wurtzite GaN (P63mc), Re substituting for Ga, 1 in 18 by DFT (PBEsol) → energy of substitution 5.23 eV
Ca-Pb compound Ca₅Pb₃ (#193), indium on the lead site (In_Pb), 1-in-12 replacement by DFT (PBEsol) (remark: doubtful) → energy of substitution 0.43 eV
C11b Cr₂Al (#139), copper on the chromium site (Cu_Cr), 1-in-18 replacement by PET-OMat-S (machine-learned potential) → energy of substitution 0.67 eV
V₆SnGe (vanadium tin germanide) (#200), zinc on the germanium site (Zn_Ge), 1-in-4 replacement by r2SCAN+D3(BJ) → energy of substitution 1.91 eV
Sr-Cu-Al compound SrCuAl₂ (#166), europium on the strontium site (Eu_Sr), 1-in-8 replacement by r2SCAN meta-GGA (remark: doubtful) → energy of substitution -0.31 eV
Mg-Pd-Ga compound Mg₂PdGa₈ (#65), cadmium on the gallium site (Cd_Ga) (site 1 of 3), 1-in-24 replacement by r2SCAN meta-GGA → energy of substitution 0.06 eV
ZrTiSi (zirconium titanium silicide) (#157), germanium on the silicon site (Ge_Si) (next to 6 Ti and 3 Zr), 1-in-9 replacement by HSE06 hybrid DFT (remark: doubtful: it includes the strain energy of another functional's geometry) → energy of substitution 0.31 eV
rhombohedral BaTiO3 (R3m), Rb substituting for Ba, 1 in 9 by DFT-LDA (remark: doubtful: it includes the strain energy of another functional's geometry) → energy of substitution 4.92 eV
Sr-Ag-In compound Sr₅Ag₂In (#69), lanthanum on the strontium site (La_Sr) (9-fold site), 1-in-20 replacement by rMS-RPBEl (remark: doubtful: it includes the strain energy of another functional's geometry) → energy of substitution 0.31 eV
ZrSn4S6Se4 (P3m1), N substituting for S (site 4 of 6), 1 in 18 by DFT-LDA (remark: doubtful: it includes the strain energy of another functional's geometry) → energy of substitution 2.75 eV
ytterbium rhodium silicide (YbRh₂Si₂) (#139), copper on the rhodium site (Cu_Rh), 1-in-10 replacement by r2SCAN meta-GGA → energy of substitution 2.03 eV
L12 MnNi3 (Pm-3m), Au substituting for Mn, 1 in 8 by PET-OMat-S (machine-learned potential) → energy of substitution 1.02 eV
Sc₄Te₄Se (#12), bromine on the tellurium site (Br_Te) (5-fold site), 1-in-12 replacement by DFT-LDA (remark: doubtful: it includes the strain energy of another functional's geometry) → energy of substitution -0.48 eV
Ca-La-Pt compound Ca₃LaPt₈ (#8), yttrium on the calcium site (Y_Ca) (next to 4 Ca and 12 Pt), 1-in-9 replacement by SevenNet-0 (machine-learned potential) → energy of substitution -0.53 eV
GaBPSb (#8), silicon on the phosphorus site (Si_P) (next to 1 B), 1-in-6 replacement by MACE-MPA-0 (machine-learned potential) → energy of substitution 1.00 eV
TiNb₂WC₂ (titanium niobium tungsten carbide) (#6), nitrogen on the carbon site (N_C) (next to 5 Nb and 1 Ti), 1-in-8 replacement by DFT (PBEsol) → energy of substitution -1.76 eV